First-principles data

crystal, case, functional, remark, result
initially clean Ge(100)-p(2×2) (asymmetric dimers) with 0.8 O/nm² added, "recoil ejection of Ge from the surface, kick along the outward normal to the Ge atom, which has 2 Ge-Ge and 1 Ge-O bonds to the surface and lies 0.07 Å below the highest atom, 1.28 nm² cell at 0 K, one trajectory after a recoil of 6.258 eV", r²SCAN molecular dynamics, -, "angle of departure from the surface normal as the recoiling GeO comes clear 66 degrees; lateral KE of the ejected GeO as it comes clear 1.30 eV; internal kinetic energy E_kin,int of GeO on clearing the surface 0.21 eV; slab KE as the GeO fragment clears the surface 0.28 eV; largest slab-atom displacement at the moment the ejected GeO comes clear 1.41 Å"
"rearranged form of amorphous SiO2 with OH, then modified (added HF: 2.8 per nm²)", "recoil ejection of SiF2 from the surface, kick along the outward normal to the group SiF2 as a whole, which has 2 Si-O bonds to the surface and whose Si lies 3.09 Å below the highest atom, 1.45 nm² cell at 0 K, one trajectory after a recoil of 20.83 eV", r²SCAN molecular dynamics, a learned potential made the glass, "angle of departure from the surface normal as the recoiling SiF2O comes clear 70 degrees; lateral KE of the ejected SiF2O as it comes clear 1.24 eV; internal kinetic energy E_kin,int of SiF2O on clearing the surface 2.25 eV; slab KE as the SiF2O fragment clears the surface 4.12 eV; largest slab-atom displacement at the moment the ejected SiF2O comes clear 1.30 Å"
initially adsorbate-free Mo(110) slab with N added at an areal density of 1.2 nm⁻², "recoil ejection of MoN from the surface, kick along the outward normal to the group MoN as a whole with ligands that it shared with its neighbours, which has 10 Mo-Mo and 3 N-Mo bonds to the surface and whose Mo lies 1.10 Å below the highest atom, 0.84 nm² cell at 0 K, one trajectory after a recoil of 9.319 eV", r²SCAN molecular dynamics, -, polar ejection angle θ as the Mo clears the surface 31 degrees; lateral translational energy of Mo upon detachment from the surface 0.11 eV; slab KE as Mo clears the surface 0.93 eV; maximum displacement magnitude among slab atoms when the Mo recoil has just cleared the surface 0.29 Å
"fluorinated wurtzite ZnO(0001), with 5.6 bridging F per nm²", "recoil ejection of ZnF from the surface, kick along the outward normal to the group ZnF as a whole with ligands that it shared with its neighbours, which has 3 Zn-O, 1 Zn-F and 2 F-Zn bonds to the surface and whose Zn lies 1.10 Å below the highest atom, 1.08 nm² cell at 0 K, one trajectory after a recoil of 6.233 eV", r²SCAN molecular dynamics, "may be off, as the trajectory didn't conserve energy well", "angle of departure from the surface normal as the recoiling ZnF2 comes clear 17 degrees; lateral KE of the ejected ZnF2 as it comes clear 0.03 eV; internal kinetic energy E_kin,int of ZnF2 on clearing the surface 0.46 eV; slab KE as the ZnF2 fragment clears the surface 0.69 eV; largest slab-atom displacement at the moment the ejected ZnF2 comes clear 0.43 Å"
Si0.5Ge0.5(100)-(2 × 1) with singly H-capped dimer atoms and 6.5 × 10¹⁴ cm⁻² of H replaced by F, "recoil ejection of F from the surface, kick along the outward normal to the F atom, which has 1 F-Si bond to the surface and is outermost, 1.22 nm² cell at 0 K, one trajectory after a recoil of 4.745 eV", r²SCAN molecular dynamics, "may be off, as the trajectory didn't conserve energy well", "angle of departure from the surface normal as the recoiling F3Si comes clear 24 degrees; lateral KE of the ejected F3Si as it comes clear 0.04 eV; internal kinetic energy E_kin,int of F3Si on clearing the surface 0.69 eV; slab KE as the F3Si fragment clears the surface 0.09 eV; largest slab-atom displacement at the moment the ejected F3Si comes clear 0.23 Å"
"fluorinated monoclinic HfO2(-111), with 18.3 F per nm², then modified (O replaced by 2 F: 2.3 per nm²)", "recoil ejection of HfF2 from the surface, kick along the outward normal to the group HfF2 as a whole, which has 5 Hf-F bonds to the surface and whose Hf lies 1.52 Å below the highest atom, 1.31 nm² cell at 0 K, one trajectory after a recoil of 10.04 eV", r²SCAN molecular dynamics, "may be off, as the trajectory didn't conserve energy well", "angle of departure from the surface normal as the recoiling HfF4 comes clear 45 degrees; lateral KE of the ejected HfF4 as it comes clear 0.83 eV; internal kinetic energy E_kin,int of HfF4 on clearing the surface 2.05 eV; slab KE as the HfF4 fragment clears the surface 2.00 eV; largest slab-atom displacement at the moment the ejected HfF4 comes clear 2.10 Å"